{"formula": "4H-ZnS", "sg": "#186", "case": "+1.6% biaxial strain in the (0001) plane, other dimensions held", "xc": "DFT (PBE)", "energy relative to the unstrained cell [meV/atom]": 5.030, "mean in-plane stress, positive in tension [GPa]": 2.442}
{"formula": "RuCoAl2", "sg": "#123", "case": "+1% uniaxial strain along [110]", "xc": "PET-OMat-S (machine-learned potential)", "energy relative to the unstrained cell [meV/atom]": 0.938, "uniaxial stress, positive in tension [GPa]": 2.332}
{"formula": "Fe3Co2Mn", "sg": "P4/mmm", "case": "-1% biaxial strain in the (001) plane", "xc": "PET-OMat-S (machine-learned potential)", "energy relative to the unstrained cell [meV/atom]": 1.816, "mean in-plane stress, positive in tension [GPa]": -2.591}
{"formula": "CaWO4", "sg": "I41/a", "case": "-2% biaxial strain in the (001) plane", "xc": "PET-OMat-S (machine-learned potential)", "energy relative to the unstrained cell [meV/atom]": 5.927, "mean in-plane stress, positive in tension [GPa]": -3.663}
{"formula": "ordered Zr0.5Ti0.5Sn", "sg": "#31", "case": "-1.5% biaxial strain in the (010) plane", "xc": "DFT (LDA)", "energy relative to the unstrained cell [meV/atom]": 4.117, "mean in-plane stress, positive in tension [GPa]": -2.072}
{"formula": "Sr2CaO3", "sg": "#164", "case": "+2.4% biaxial strain in the (0001) plane", "xc": "rigid-ion Morse (force field)", "energy relative to the unstrained cell [meV/atom]": 7.223, "mean in-plane stress, positive in tension [GPa]": 2.952}
{"formula": "CuSn4", "sg": "#68", "case": "-1.5% biaxial strain in the (010) plane", "xc": "MACE-MPA-0 (machine-learned potential)", "energy relative to the unstrained cell [meV/atom]": 2.723, "mean in-plane stress, positive in tension [GPa]": -1.198}
{"formula": "ordered Hf0.5Zr0.5O2", "sg": "#59", "case": "-0.8% uniaxial strain along [100]", "xc": "SevenNet-l3i5 (machine-learned potential)", "energy relative to the unstrained cell [meV/atom]": 0.451, "uniaxial stress, positive in tension [GPa]": -1.572}
{"formula": "TiSiO4", "sg": "#65", "case": "+2% biaxial strain in the (001) plane", "xc": "DFT (PBE)", "energy relative to the unstrained cell [meV/atom]": 8.376, "mean in-plane stress, positive in tension [GPa]": 7.228}
{"formula": "calcite-type ScBO3", "case": "+2% biaxial strain in the (11-20) plane", "xc": "CHGNet 0.3.0 (machine-learned potential)", "energy relative to the unstrained cell [meV/atom]": 6.010, "mean in-plane stress, positive in tension [GPa]": 4.646}
{"formula": "ordered Cd0.2Hg0.8Te", "sg": "#119", "case": "-1.5% biaxial strain in the (100) plane", "xc": "DFT (PBE)", "energy relative to the unstrained cell [meV/atom]": 3.152, "mean in-plane stress, positive in tension [GPa]": -0.898}
{"formula": "delta′-Ti2N", "case": "-3% biaxial strain in the (001) plane", "xc": "GFN1-xTB (tight binding)", "energy relative to the unstrained cell [meV/atom]": 16.66, "mean in-plane stress, positive in tension [GPa]": -8.094}
{"formula": "ordered Hf0.5Zr0.25Ti0.25NBr", "case": "2D form, +1.5% biaxial strain in its plane", "xc": "DFT (r2SCAN)", "energy relative to the unstrained cell [meV/atom]": 5.966, "mean in-plane stress, positive in tension [N/m]": 2.742}
{"formula": "NbMnSi", "sg": "P-62m", "case": "+1.5% biaxial strain in the (0001) plane", "xc": "PET-OMat-S (machine-learned potential)", "energy relative to the unstrained cell [meV/atom]": 4.016, "mean in-plane stress, positive in tension [GPa]": 3.394}
{"formula": "4H-SiC", "case": "+3.6% biaxial strain in the (0001) plane", "xc": "Tersoff (force field)", "energy relative to the unstrained cell [meV/atom]": 45.99, "mean in-plane stress, positive in tension [GPa]": 18.46}
{"formula": "TiVN2", "sg": "Pmm2", "case": "+2% biaxial strain in the (010) plane, other dimensions held", "xc": "DFT (r2SCAN)", "remark": "doubtful", "energy relative to the unstrained cell [meV/atom]": 17.05}